Calculated properties

GaAlP2 (P3m1), +2% biaxial strain in the (0001) plane by GGA-PBEsol => hole eff. mass (directional harmonic avg.) 0.286 m_e, elastic strain energy 9.128 meV atom⁻¹, ⟨σ∥⟩ (tension positive) 3.611 GPa
Gd2CN2O2 (P-3m1), +1.5% biaxial strain in the (0001) plane, other dimensions held by MS1 => hole eff. mass (directional harmonic avg.) 2.675 m_e, highest spin magnetic moment among all atomic sites 6.823 Bohr magnetons
ZnInGaSe3Te (P1) by r²SCAN => hole eff. mass (directional harmonic avg.) 0.326 m_e
La2Si2O7 (C2/m) by r²SCAN (remark: doubtful) => hole eff. mass (directional harmonic avg.) 2.309 m_e
InAl3P2Sb2 (Cmm2) by r²SCAN => hole eff. mass (directional harmonic avg.) 0.264 m_e, Hill-averaged shear modulus GH 36.33 GPa, Young's modulus E in the Hill approximation 92.06 GPa, Poisson's ratio from the Hill-averaged bulk and shear moduli 0.267, HV (empirical estimate) 5.486 GPa
Tl2PdF3Br (Amm2), +6.75% shear strain between [001] and [100] by GLLB-SC => hole eff. mass (directional harmonic avg.) 1.319 m_e
Sr3PbO4 (Pm-3m) by r²SCAN => hole eff. mass (directional harmonic avg.) 0.187 m_e, Hill-averaged shear modulus GH 54.66 GPa, Young's modulus E in the Hill approximation 137.8 GPa, C11 184.1 GPa, C12 51.97 GPa
RbKCl2F12 (R-3), -2% biaxial strain in the (11-20) plane by GGA-PBEsol => hole eff. mass (directional harmonic avg.) 4.238 m_e, elastic strain energy 2.461 meV atom⁻¹, ⟨σ∥⟩ (tension positive) -0.796 GPa